First-principles data

compound	space group	system	functional	remark	result	lab value
tetragonal CaLa$_{2}$Zn	P4/mmm	-	AM05	-	electronic density of states near the Fermi level (within about 0.4 eV) 1.252 states/eV per atom	-
BaCa2Ag3O6	C2/m	-	DFT (PBEsol)	-	electronic density of states near the Fermi level (within about 0.4 eV) 0.168 states/eV per atom	-
rhombohedral In$_{3}$Al$_{2}$N$_{4}$As	R3m	-	DFT (r2SCAN)	-	cell volume per atom 15.7 Å³ per atom	-
tetragonal Tl$_{2}$MnCl$_{2}$Br$_{4}$	I4/mmm	-	HISS	-	total magnetic moment per atom 0.33 μB/atom	-
trigonal Be$_{2}$HgZnTe$_{4}$	P3m1	-	vdW-DF3-opt1	doubtful: it includes the strain energy of another functional's geometry	heat of formation -0.24 eV atom⁻¹	-
Bi2InSe4I	C2/m	neutral Se vacancy (next to 2 Bi and 1 In), 24-atom cell, from the pure elements	r²SCAN-L	doubtful: it includes the strain energy of another functional's geometry	formation energy 1.87 eV	-
monoclinic Co$_{7}$NiSiGe$_{3}$	Pm	-	DFT (r2SCAN)	-	lattice parameter a 4.959 angstrom; b lattice parameter 3.792 angstrom; c-axis lattice parameter 7.119 angstrom	-
Ga5InTeSeS4	Cm	-	rev-vdW-DF2	-	effective mass of electrons 0.15 m₀	-
trigonal TaPtSe$_{2}$Te$_{2}$	P$\bar{3}$m1	Bi replacing Se (BiSe), 1 in 8	DFT (LDA)	doubtful: it includes the strain energy of another functional's geometry	ΔE$_{sub}$ 0.49 eV	-
NiTi	P21/m	(001) surface, 9.3 Å film	WC	-	calculated band gap E$_{g}$ 0.00 eV	bulk NiTi (martensite, P21/m): band gap 0 eV (metallic, no gap)
rhombohedral Mg$_{2}$Cd$_{3}$Se$_{3}$Te$_{2}$ (11$\bar{2}$0)	R3m	6.6 Å film	HISS	doubtful: it includes the strain energy of another functional's geometry	E$_{surf}$ 0.37 J/m²	-
Au6AgIn2	P42/mnm	(100) surface, 4.4 Å film	DFT (r2SCAN)	-	E$_{surf}$ 0.90 J/m²	-
monoclinic RuPtO$_{4}$ (010)	P2$_{1}$/c	9.0 Å film	hybrid DFT (HSE06)	doubtful: it includes the strain energy of another functional's geometry	E$_{surf}$ 2.07 J/m²	-
tetragonal KGdTe$_{4}$ (100)	P4/nbm	13.5 Å film	HSE12s	-	total magnetic moment per atom 1.17 μB/atom	-
TlCdAsBr6	P312	(11-20) surface, 6.9 Å film	DFT (PBEsol)	-	E$_{vac}$ − E$_{CBM}$ 3.89 eV	-
orthorhombic In$_{6}$AlSb$_{7}$	Imm2	neutral missing Sb atom (VSb) (site 1 of 4), 28-atom cell	hybrid DFT (HSE06)	-	calculated energy separation between the highest filled and lowest empty states 0.000 eV	-